First-principles data

cubic pyrochlore Tb2Ge2O7 by HSE06 hybrid DFT (remark: 4f levels left out) -> calculated energy band gap 5.05 eV